Calculated properties

Formula	Case	Theory	Remark	Hf 4f7/2 binding energy (referenced to the vacuum level of the adsorbate-free surface, calibrated to one measured line) [eV]
fluorinated monoclinic HfO2(-111), with 18.3 F per nm²	surface Hf atom (bonded to 3 O and 5 F, and to N of the adsorbate; 1.6 Å below the adsorbate-free surface's top heavy atom) beside intact adsorbed Zr(NMe2)4, coverage 0.76 per nm²	r²SCAN ΔSCF on r²SCAN+rVV10 geometries	its lab check passed, but had no case like this; the surface is metastable, as it has a lower form; its calibration, in a metal, may not carry over; a bond of the surface opens; less sure, as electrons probably drifted into a level that the hole pulls down; less sure for a transition metal in a compound	24.95